DFT results

4H-silicon carbide, As_Si–B_C pair, on the quasi-cubic site of C and the quasi-cubic site of Si, net spin 1 μB at charge +1 and 0 μB at charge 0 by HISS -> mass-weighted displacement ΔQ between charge states +1 and 0 0.86 amu^½ Å, maximum displacement of any atom between the q = +1 and q = 0 geometries 0.07 Å
monoclinic hafnium oxide (P21/c, no. 14), C_O–V_O pair, 4-fold Hf-coordinated O site (mean distance 2.20 Å) and 4-fold Hf-coordinated O site (mean distance 2.20 Å), total magnetic moment 1 μB for q = -1 and 0 μB for q = -2, metastable configuration for q = -1 by r²SCAN -> mass-weighted displacement ΔQ between charge states -1 and -2 2.69 amu^½ Å, maximum displacement of any atom between the q = -1 and q = -2 geometries 0.10 Å